Simulation summary

* monoclinic La₂CoGe₂ (space group C2/m): r²SCAN E_form -0.69 eV per atom
* tetragonal Cd₄SSe₂Te (space group I-42m), (1 0 0) slab, 9.2 Å film: HISS (remark: doubtful: the cell's symmetry or starting geometry may have kept it from a lower structure) calculated band gap 1.23 eV
* β-TaNO (space group P21/c), Ru substituting for Ta, 1 in 8: HSE06 calculated HOMO-LUMO gap 1.549 eV, total spin moment ms of the cell 1 Bohr magnetons, maximum site-projected spin moment 0.808 Bohr magnetons
* monoclinic Nb₂Ti₃C₅ (space group C2/m), (1 0 0) slab, 17.8 Å film: r2SCAN+SOC surface energy per unit area 3.85 J m⁻²